Crystal; Space group; Case; Theory; Result
In8SeSTe6; Cmm2; +1.5% strain applied along the [010] axis; HSE06; computed Eg 0.44 eV
ScTaP2; P-3m1; ε_biax = +2% in the (0001) plane; PBE; density of electronic states g(E) within roughly 0.2 eV on either side of the Fermi level 0.329 states/eV per atom
NaLaTi2O6; P4/mmm; -; r2SCAN+rVV10; computed smallest direct gap 2.588 eV
SnReSe4; P-6m2; +3.6% shear strain between [11-20] and [1-100]; r2SCAN+rVV10; density of electronic states g(E) within roughly 0.2 eV on either side of the Fermi level 0.443 states/eV per atom